When K2Mg2AsP (space group P4mm) is calculated with r2SCAN+rVV10, the mean electron mass is 0.22 electron masses.
We ran r2SCAN+rVV10 on Fr2LuInI6 (space group Fm-3m) and found that its mean electron mass is 0.42 electron masses.